First-principles data

Task: estimate the HSE06 result for a neutral Ge-on-Al antisite (site 3 of 3) in Al5Ge in Cmmm (36-atom cell, Al-rich) (remark: doubtful: it includes the strain energy of another functional's geometry).
Answer: formation energy E_f -0.07 eV